crystal & case & functional & remark & vertical trap level E$_T$ − E$_V$(a-InGaZnO$_4$) for charge +2 → +3 [eV] & reorganization energy in the final charge state, q = +2 → +3 [eV] & 1D configuration coordinate offset ΔQ, charge states +3/+2 [amu^½ Å] \\
\hline
N_O defect near the interface between amorphous SiO$_2$ and the amorphous InGaZnO$_4$ beneath it & a-SiO$_2$ side, 0.3 Å from interface 1, local coordination 1 In + 1 Si + 1 Zn & hybrid DFT (HSE06) & one site in one model; a metastable level; includes a wider rearrangement of the stack; not converged with the cell's size; this method missed its lab check; includes rebonding & -0.10 & 2.12 & 22.1 \\